DFT results

[transition-state theory on r²SCAN+rVV10] OH-terminated amorphous SiO2 (4.1 OH nm⁻²), reaction [CHO2]* + HfCl4 → Cl* + [CHO2]HfCl3 at a full inhibitor layer of HCOOH (bound by HCOOH + OH* → CHO2* + H2O; 4.1 per nm²), cell footprint 1.45 nm², gas pressure set to 10 Pa (remark: not checked against measurements; from a constrained structure, not a true saddle; one patch of a glass that a learned potential made; the slab has a lower form; with estimated vibrations): Arrhenius E_a of the reaction from the adsorbed state at 250 °C = 1.35 eV, log10 of the attempt frequency for reaction from the adsorbed state in s⁻¹ at 250 °C = 13.1, log10 k_fwd (k_fwd in s⁻¹, adsorbed reactant) at 250 °C = 0.1, log10 of the rate constant of the reverse reaction in s⁻¹ at 250 °C = 4.8, log10 of the fraction of impinging molecules that react at 250 °C = -5.4